With r2SCAN, we obtain for SrCaMg$_{2}$Sn$_{2}$ in P3m1 an avg. Bader vol. (Sr) of 21.3 Å^3, an avg. Bader vol. (Ca) of 15.9 Å^3, an avg. Bader vol. (Mg) of 9.7 Å^3 and an avg. Bader vol. (Sn) of 56.7 Å^3. Calculations on C10H14N2O6S2 in P21/c with r2SCAN+rVV10 yield an avg. Bader vol. (C) of 10.7 Å^3, an avg. Bader vol. (H) of 3.9 Å^3, an avg. Bader vol. (O) of 17.3 Å^3, an avg. Bader vol. (N) of 16.4 Å^3 and an avg. Bader vol. (S) of 5.2 Å^3. With r2SCAN+U, we obtain for Mn$_{13}$Cr$_{3}$O$_{32}$ in C2/m an avg. Bader vol. (Mn) of 6.8 Å^3, an avg. Bader vol. (Cr) of 6.9 Å^3 and an avg. Bader vol. (O) of 13.2 Å^3. Calculations on MnZr(AsO$_{4}$)$_{2}$ in I$\bar{4}$m2 with r2SCAN+U yield an avg. Bader vol. (Mn) of 9.3 Å^3, an avg. Bader vol. (Zr) of 9.8 Å^3, an avg. Bader vol. (As) of 7.6 Å^3 and an avg. Bader vol. (O) of 13.4 Å^3. Calculations on Ba$_{3}$CaB$_{24}$ in P4/mmm with r2SCAN yield an avg. Bader vol. (Ba) of 21.7 Å^3, an avg. Bader vol. (Ca) of 13.5 Å^3 and an avg. Bader vol. (B) of 9.4 Å^3. With r2SCAN, we obtain for LaSb$_{2}$O$_{6}$ in P$\bar{3}$1m an avg. Bader vol. (La) of 20.0 Å^3, an avg. Bader vol. (Sb) of 10.6 Å^3 and an avg. Bader vol. (O) of 15.3 Å^3. Calculations on BaLa$_{4}$Ti$_{4}$O$_{15}$ in P3c1 with r2SCAN yield an avg. Bader vol. (Ba) of 20.7 Å^3, an avg. Bader vol. (La) of 17.6 Å^3, an avg. Bader vol. (Ti) of 6.9 Å^3 and an avg. Bader vol. (O) of 12.4 Å^3. With r2SCAN, we obtain for TaNi9Ga2 in P4/mmm an avg. Bader vol. (Ta) of 12.1 Å^3, an avg. Bader vol. (Ni) of 11.3 Å^3 and an avg. Bader vol. (Ga) of 11.1 Å^3. Calculations on La$_{2}$Pd$_{4}$AgGa$_{3}$ in P$\bar{4}$m2 with r2SCAN yield an avg. Bader vol. (La) of 22.1 Å^3, an avg. Bader vol. (Pd) of 21.5 Å^3, an avg. Bader vol. (Ag) of 19.7 Å^3 and an avg. Bader vol. (Ga) of 16.3 Å^3. Calculations on Ra$_{2}$SnO$_{4}$ in I4/mmm with r2SCAN yield an avg. Bader vol. (Ra) of 27.1 Å^3, an avg. Bader vol. (Sn) of 9.9 Å^3 and an avg. Bader vol. (O) of 14.5 Å^3. With r2SCAN+rVV10, we obtain for Sr$_{6}$AsN$_{2}$Cl$_{3}$ in C2/m an avg. Bader vol. (Sr) of 19.5 Å^3, an avg. Bader vol. (As) of 40.6 Å^3, an avg. Bader vol. (N) of 23.3 Å^3 and an avg. Bader vol. (Cl) of 33.4 Å^3. With r2SCAN+U+rVV10, we obtain for CuMn5Br12 in C2/m an avg. Bader vol. (Cu) of 11.7 Å^3, an avg. Bader vol. (Mn) of 12.1 Å^3 and an avg. Bader vol. (Br) of 33.5 Å^3.